At the rev-vdW-DF2//r²SCAN+rVV10 level, the reaction [C2H3O2]* + RuCpEt(CO)2 → [C2H3O2]Ru(C5H5)Et(CO)* + CO (RuCpEt(CO)2 = dicarbonyl(cyclopentadienyl)(ethyl)ruthenium) at a full inhibitor layer of acetic acid (bound by AcOH → C2H3O2* + ½ H2; 7.6 per nm²) on Ru(0001) (clean surface) (A = 1.57 nm² per cell) (remark: not checked against measurements) shows a reaction energy to the adsorbed products, relative to the separated reactants of 2.15 eV and a reaction energy between isolated reactants and isolated products of 2.26 eV.